DFT results

| crystal | space group | method | result |
|---|---|---|---|
| BaCu2Sb2Se6 | P-1 | r2SCAN+rVV10 | occupation n_5p per Sb atom 2.6; occupation n_4p per Se atom 4.7; occupied Se 4p band center relative to the valence band maximum -2.79 eV |
| Zr2Fe2Co15 | #166 | r2SCAN | occupation n_4d per Zr atom 3.1; band center ε_4d − EF of occupied Zr states -2.73 eV; occupation n_3d per Fe atom 6.7; band center ε_3d − EF of occupied Fe states -3.11 eV; occupation n_3d per Co atom 7.8; band center ε_3d − EF of occupied Co states -2.87 eV |
| Ba6BiSe2I3 | C2/m | r2SCAN+rVV10 | occupation n_5p per Ba atom 6.0; band center ε_5p − EF of occupied Ba states -14.96 eV; occupation n_6s per Bi atom 1.8; band center ε_6s − EF of occupied Bi states -10.57 eV; occupation n_6p per Bi atom 5.0; band center ε_6p − EF of occupied Bi states -2.06 eV |
| SrYb(OH)2Br2 | #156 | r2SCAN | occupation n_5d per Yb atom 0.9; occupied Yb 5d band center relative to the valence band maximum -6.34 eV; occupation n_4f per Yb atom 13.9; occupied Yb 4f band center relative to the valence band maximum -0.08 eV; occupation n_2p per O atom 5.1; occupied O 2p band center relative to the valence band maximum -6.83 eV |
| NpIn3 | #221 | r2SCAN | occupation n_5p per In atom 1.8; band center ε_5p − EF of occupied In states -2.93 eV |
| Nb3TeBr3Cl4 | #156 | r2SCAN+rVV10 | occupation n_4d per Nb atom 4.0; occupied Nb 4d band center relative to the valence band maximum -2.52 eV; occupation n_5s per Te atom 1.8; occupied Te 5s band center relative to the valence band maximum -10.66 eV; occupation n_5p per Te atom 4.0; occupied Te 5p band center relative to the valence band maximum -2.16 eV |
| Tl2AgCaBr5 | #36 | r2SCAN+rVV10 | occupation n_6s per Tl atom 2.0; occupied Tl 6s band center relative to the valence band maximum -3.68 eV; occupation n_6p per Tl atom 0.8; occupation n_4d per Ag atom 9.9; occupied Ag 4d band center relative to the valence band maximum -2.13 eV; occupation n_4p per Br atom 5.5 |
| LaAg5Al7 | #44 | r2SCAN | occupation n_3p per Al atom 2.3; band center ε_3p − EF of occupied Al states -3.74 eV |
| NaGaW2O8 | #13 | r2SCAN | occupation n_2p per O atom 4.8; occupied O 2p band center relative to the valence band maximum -2.25 eV |
| Pd3Se2 | Cmcm | r2SCAN | occupation n_4d per Pd atom 9.2; band center ε_4d − EF of occupied Pd states -2.83 eV; occupation n_4p per Se atom 4.3; band center ε_4p − EF of occupied Se states -4.60 eV |
| Nb4GeB2As | #187 | r2SCAN | occupation n_4d per Nb atom 4.2; band center ε_4d − EF of occupied Nb states -2.85 eV; occupation n_4s per Ge atom 1.4; band center ε_4s − EF of occupied Ge states -8.75 eV; occupation n_4p per Ge atom 2.7; band center ε_4p − EF of occupied Ge states -2.88 eV |
| Ta3AuN | #63 | r2SCAN | occupation n_5d per Ta atom 3.8; band center ε_5d − EF of occupied Ta states -2.90 eV; occupation n_5d per Au atom 9.4; band center ε_5d − EF of occupied Au states -5.69 eV; occupation n_2p per N atom 4.0; band center ε_2p − EF of occupied N states -6.87 eV |
| SrLaPt2 | #11 | r2SCAN | occupation n_5d per La atom 2.1; band center ε_5d − EF of occupied La states -2.97 eV; occupation n_4f per La atom 0.2; band center ε_4f − EF of occupied La states -2.57 eV; occupation n_5d per Pt atom 9.2; band center ε_5d − EF of occupied Pt states -3.11 eV |
| BaAcBS4 | P21/m | r2SCAN | occupation n_5p per Ba atom 6.0; occupied Ba 5p band center relative to the valence band maximum -12.30 eV; occupation n_6d per Ac atom 1.8; occupation n_5f per Ac atom 0.5; occupied Ac 5f band center relative to the valence band maximum -2.68 eV; occupation n_2p per B atom 2.3 |
| C12H10Cl3N2Sb | #2 | r2SCAN+rVV10 | occupation n_2p per N atom 3.5; occupied N 2p band center relative to the valence band maximum -5.09 eV; occupation n_1s per H atom 0.7; occupied H 1s band center relative to the valence band maximum -6.14 eV; occupation n_2p per C atom 2.7; occupied C 2p band center relative to the valence band maximum -5.17 eV |
| Ca3Au3Si | #12 | r2SCAN | occupation n_5d per Au atom 9.8; band center ε_5d − EF of occupied Au states -4.95 eV; occupation n_3p per Si atom 3.6; band center ε_3p − EF of occupied Si states -2.94 eV |
| Ti6SiAs2 | #189 | r2SCAN | occupation n_3d per Ti atom 3.0; band center ε_3d − EF of occupied Ti states -1.84 eV; occupation n_3p per Si atom 3.2; band center ε_3p − EF of occupied Si states -3.36 eV; occupation n_4s per As atom 1.5; band center ε_4s − EF of occupied As states -12.22 eV |
| NaTl3(SeO4)2 | P-3m1 | r2SCAN | occupation n_6s per Tl atom 1.9; occupied Tl 6s band center relative to the valence band maximum -2.28 eV; occupation n_6p per Tl atom 0.5; occupied Tl 6p band center relative to the valence band maximum -2.88 eV; occupation n_4p per Se atom 1.4; occupied Se 4p band center relative to the valence band maximum -5.56 eV |
| Mn3Pt12In | #123 | r2SCAN | occupation n_5p per In atom 2.1; band center ε_5p − EF of occupied In states -4.79 eV |
| Ti2Cr3Mn | #166 | r2SCAN | occupation n_3d per Ti atom 2.8; band center ε_3d − EF of occupied Ti states -1.64 eV; occupation n_3d per Cr atom 5.3; band center ε_3d − EF of occupied Cr states -1.97 eV; occupation n_3d per Mn atom 5.8; band center ε_3d − EF of occupied Mn states -2.28 eV |
| Ti2Ir5GaB2 | #127 | r2SCAN | occupation n_4p per Ga atom 2.4; band center ε_4p − EF of occupied Ga states -5.05 eV; occupation n_2p per B atom 2.6; band center ε_2p − EF of occupied B states -5.98 eV |
| Yb2Te5O13 | P-1 | r2SCAN+rVV10 | occupation n_5d per Yb atom 1.2; occupied Yb 5d band center relative to the valence band maximum -3.53 eV; occupation n_4f per Yb atom 13; occupied Yb 4f band center relative to the valence band maximum -1.48 eV; occupation n_5s per Te atom 1.4; occupied Te 5s band center relative to the valence band maximum -8.14 eV |
| Sr4ZnIr3O12 | #2 | r2SCAN | occupation n_3d per Zn atom 9.9; band center ε_3d − EF of occupied Zn states -5.49 eV; occupation n_5d per Ir atom 6.5; band center ε_5d − EF of occupied Ir states -4.28 eV; occupation n_2p per O atom 5.1; band center ε_2p − EF of occupied O states -3.80 eV |
| RbNaTlF3 | #11 | r2SCAN | occupation n_4p per Rb atom 6.0; occupied Rb 4p band center relative to the valence band maximum -8.16 eV; occupation n_6s per Tl atom 1.7; occupied Tl 6s band center relative to the valence band maximum -2.73 eV; occupation n_6p per Tl atom 0.6; occupied Tl 6p band center relative to the valence band maximum -2.28 eV |